Simulation summary

Nb2CO2Se (#4), neutral niobium-site vacancy (V_{Nb}) (next to 1 C and 3 O), 24 atoms per supercell | PBEsol | mean outward NN displacement Δr around the defect 0.104 angstrom | largest displacement magnitude among host-lattice atoms 0.812 angstrom
GaAlN2 (#31) | PBEsol | enthalpy of formation -1.07 eV atom⁻¹